Formula; Symmetry; Theory; Remark; ΔHf [eV/atom]
Al3Nb2Hf4C3; C2/c; DFT-PBEsol; -; -0.70
In4Pd2YLa; Amm2; DFT (r2SCAN); -; -0.77
Bi4O7; P-1; TPSS; doubtful: it includes the strain energy of another functional's geometry; -1.15
Fe4YP12; Im-3; MACE-MPA-0 (machine-learned potential); -; -0.60
TaCs2Br6; Fm-3m; MACE-MPA-0 (machine-learned potential); -; -1.52
GaAlZr6Se2; Amm2; DFT (r2SCAN); -; -0.80
Al12Ru3Fe; Amm2; DFT (LDA); doubtful: it includes the strain energy of another functional's geometry; -0.44
ZrBi3Ag2NaS8; C2/m; hybrid DFT (HSE06); -; -0.69
HfOsAs; P-62m; MS-B86bl; doubtful: it includes the strain energy of another functional's geometry; -0.61
ordered Pt3Si0.75Ge0.25; P-42m; MS-B86bl; doubtful: it includes the strain energy of another functional's geometry; -0.46
ordered In0.125Ga0.875Sb; Fmm2; hybrid DFT (HSE06); -; -0.24
Bi4Ca4O8IBr3; Cm; DFT (r2SCAN); -; -2.14
Ni3PdSc4; R-3m; DFT-PBEsol; -; -0.59
Ba3Na3AsSb2; P-62m; PET-OMat-S (machine-learned potential); -; -0.84
Rh2Ca2SiGeN2; P21/m; DFT-PBEsol; -; -0.94
Nb2LaKO6; I-42m; DFT (r2SCAN); -; -3.03
AlIn2Ga5As7Sb; Pm; MACE-MPA-0+D3(BJ) (machine-learned potential); -; -0.23
Al2Ag3Cu3Ni2; Pm; WC; -; 0.10
GaZn2NaO4; I-42m; MACE-MPA-0+D3(BJ) (machine-learned potential); -; -1.80
Ti4RuCoCu2; P4mm; PET-OMat-S (machine-learned potential); -; -0.19
Y2MnGa3; P63/mmc; MACE-MPA-0 (machine-learned potential); -; -0.50
TaCs2Br3ClI2; Fmm2; r²SCAN+SOC; -; -1.57
V3CaO8; C2/m; vdW-DF2; doubtful: it includes the strain energy of another functional's geometry; -2.87
PdBa2PH; P21/m; DFT-PBEsol; -; -0.82